[harmonic transition-state theory on RPBE//rev-vdW-DF2] reaction Ti(CH3NCH2)(N(CH3)2)2(Cp)* → Ti(N(CH3)2)2(Cp)* + CH3NCH2* on Al-terminated γ-TiAl(110) (remark: may include the slab's own magnetism; the program warned about an electronic state): base-10 logarithm of the forward reaction rate constant in s⁻¹ at 200 °C = 5.9, base-10 logarithm of the forward reaction rate constant in s⁻¹ at 300 °C = 6.9, base-10 logarithm of the forward reaction rate constant in s⁻¹ at 400 °C = 7.6, log10(k_rev/s⁻¹) at 300 °C, per site at unit coverages = -0.3
[HSE06] wurtzite Al₀.₇₅Sc₀.₂₅N doped with Be on 12.5% of cation sites and charge-compensated by vacancies on 4.17% of the N sites, no applied stress, one SQS realization with cell contents Al₃₀Sc₁₂Be₆N₄₆, uniformly poled (one domain) (remark: the same calculation in r2SCAN+rVV10 missed its lab check; functionals disagree widely): d33 = 4.8 pm/V, thin-film piezoelectric coefficient d33,f along c, substrate-clamped = -1.68 pm/V
[B2GP-PLYP-D3(BJ)//ωB97X-D3(BJ)] gas-phase ion-pair process e⁻ + C₂HF → CF⁺ + CH⁻ + e⁻, parent molecule: fluoroacetylene (remark: not checked against measurements): minimum energy thermochemically required for the reaction at 0 K = 15.56 eV
[r2SCAN] a-InGaZnO (In:Ga:Zn = 2:1:2), In atom (bonded to 5 O; 3.20 Å from the defect) at interstitial H (charge -1; as H on metal; nearest metals Zn at 1.7 Å, Zn at 1.7 Å, In at 2.7 Å, In at 3.2 Å and Zn at 3.4 Å) (remark: such values missed their lab check, which had only other elements; a learned potential made the glass; usually not the lowest form at this charge): nuclear quadrupole interaction constant C_Q(¹¹⁵In) = -149 MHz, η_Q = 0.28
[r2SCAN+rVV10] adsorbed Cr(CO)₆ on the distorted bare c-TaN(100) surface, coverage 0.65 per nm², reacted: 4 of its O on 1 Ta, 3 of its C on 1 Ta, its Cr on 1 Ta, rearranged, and in the adsorbate 1 C-C bond formed, and in the surface 1 Ta-N bond formed (remark: this method missed its lab check; the thin slab distorts; the surface is metastable, as it has a lower form; other products may be lower): energy of reactive adsorption from the gas phase, negative for exothermic adsorption = -3.78 eV
[r2SCAN + a Boltzmann-Landauer line model] polycrystalline bcc Mo interconnect line with no liner, trench depth = 2 × width, 295 K, diffuse wall scattering, grains as long as the line is wide (remark: not checked against measurements; some of the line model's inputs missed their lab checks; the comparison may favor copper; the grain boundaries' resistance may not be converged): resistance relative to a 2 nm-lined Cu line at a trench width of 10 nm = 0.890, resistance relative to a 2 nm-lined Cu line at a trench width of 20 nm = 1.65, resistance relative to a 2 nm-lined Cu line at a trench width of 50 nm = 2.38
[PBEsol on r2SCAN+rVV10 geometries] B1 MgO with 6 substitutional Be on the Mg sublattice per 16-formula-unit supercell, lowest-energy configuration found, zero stress, space group P1, pseudocubic axes with a ≤ b ≤ c (remark: this method missed its lab check; the rock-salt cell is probably only metastable; the rock-salt cell is far from its ideal form): a-axis high-frequency permittivity ε_∞ = 3.06, ion-clamped dielectric constant along b = 3.04, optical dielectric constant along the c axis = 3.10
[scalar-relativistic r2SCAN] pair of neutral B and Zr atoms in vacuum, lowest electronic state found, relative to the separated-atom limit (remark: not checked against measurements): two-body interaction energy at 0.4 Å separation = 848.3 eV, two-body interaction energy at 0.45 Å separation = 614.0 eV, two-body interaction energy at 0.5 Å separation = 455.3 eV, two-body interaction energy at 0.6 Å separation = 265.8 eV
[r2SCAN] ordered Hf₀.₅Zr₀.₅O₂ (#7), oxygen vacancy defect, on the O sublattice with 2 Hf and 2 Zr neighbours, average bond length 2.19 Å, total magnetization 1 μB for q = -1 and 0 μB for q = -2 (remark: one charge would lose its carrier to a band; this method missed its lab check): transition level ε(-1/-2) measured from the VBM = 4.48 eV, transition level ε(-1/-2) measured down from the CBM = -0.01 eV
[HSE06 on r2SCAN geometries] InGaZnO₄ with an amorphous structure, Ga atom (neighbours O at 1.86, 1.90, 1.91 and 1.94 Å; nearest metal Zn at 2.94 Å; 2.05 Å from the defect) at an O vacancy (charge +1; the missing O was bonded to 2 In and 2 Ga; nearest metals In at 2.0 Å, Ga at 2.1 Å, Ga at 2.3 Å, In at 2.6 Å and Zn at 2.9 Å) (remark: a learned potential made the glass; it may ionize in a larger cell; this form is never the stable one in HSE06): s-projected atomic spin population (PAW sphere) = 0.015 electrons, atomic p spin population (PAW sphere) = 0.024 electrons, local d spin magnetization in the PAW sphere = 0.015 electrons
[RPBE//rev-vdW-DF2] dissociation step *Ru(PF₃)₂ → *Ru(PF₃) + *PF₃ on the (0001) facet of Ru (remark: this method puts whole depositions too far uphill; a bond is so stretched that an adsorbate may be little more than its pieces; a ligand is bound by another atom than usual): reaction energy E_rxn, non-interacting separate adsorbates = -0.52 eV
[r2SCAN] heavily aluminum-doped 3C-SiC (F-43m, doping concentration 3.0×10²¹ cm⁻³, 6.25% Si-site substitution), periodic charge-neutral doping, pristine r2SCAN lattice constants, SOC not included (remark: the same calculation in HSE06 missed its lab check): optical mass m_opt of the pristine host in the rigid-band approximation (RBA) at equivalent hole doping = 0.734 m_e, ħω_p (unscreened, undoped host in the RBA, equal hole density) = 2.38 eV